First-principles data

## TiSn3S4Se4 in No. 6
HSE06+D3(BJ) results
calculated widest gap near the Fermi level: 0.271 eV
calculated gap between filled and empty levels: 0.271 eV

## Mg6CoSn2 in No. 189, Sn_Mg[0] defect (13-fold site), 27 atoms per supercell
optB86b-vdW results
remark: doubtful
net spin moment of the cell: 1.63 μB

## ordered Mg0.2Zn0.8Se0.2S0.8 in No. 8
DFT (PBEsol) results
hole mass (harmonic mean over directions): 0.404 m_e

## Pd5Se(010) in No. 12, 10.8 Å thick layer
r2SCAN meta-GGA results
density of states within about 0.2 eV of the Fermi level: 0.843 states/eV per atom